transition-state theory on HSE06-D3(BJ)//r²SCAN+rVV10 predicts that the reaction SiH2Br2(g) → SiH2Br* + Br* (dissociative adsorption) at the two atoms of one dimer (bare Si and bare Si) on otherwise Cl-covered Si(001)-2×1 (2.36 nm² cell) (remark: r2SCAN+rVV10 missed its lab check on barriers) has a log10 of the reaction rate per free site (s⁻¹) from the gas phase at 1 Torr and 1000 °C of 4.1, a log10(k/s⁻¹) from the adsorbed state at 400 °C of 11.5, a log10(k/s⁻¹) from the adsorbed state at 600 °C of 11.6, a log10(k/s⁻¹) from the adsorbed state at 800 °C of 11.7 and a log10(k/s⁻¹) from the adsorbed state at 1000 °C of 11.8.
transition-state theory on HSE06-D3(BJ)//r²SCAN+rVV10 gives the etch step (*O)3SiBr + HCl(g) → (*O)3SiCl + HBr(g) (HCl replacing Br) on α-cristobalite SiO2(101) surface with 4.9 single silanols/nm² (computational cell spanning 1.63 nm² in the surface plane) (remark: r2SCAN+rVV10 missed its lab check on barriers) a log10 of the reaction rate per free site in s⁻¹ from the gas phase at 1 Torr and 25 °C of -24.3, a log10 of the reaction rate per free site in s⁻¹ from the gas phase at 1 Torr and 250 °C of -12.8, a log10 of the reaction rate per free site in s⁻¹ from the gas phase at 1 Torr and 600 °C of -6.6, a log10(k/s⁻¹) for barrier crossing from the adsorbed state at 25 °C of -21.5, a log10(k/s⁻¹) for barrier crossing from the adsorbed state at 250 °C of -7.0 and a log10(k/s⁻¹) for barrier crossing from the adsorbed state at 600 °C of 0.8.